Computed values

R32 Ni3S2(01-12) on Cmm2 V2MoO8(010) / r2SCAN+rVV10 with HSE06 band edges (remark: this method failed a lab check: a barrier's change between two metals on one substrate) / Ec − EF at the interface: -0.06 eV / EF − Ev at the interface: 2.01 eV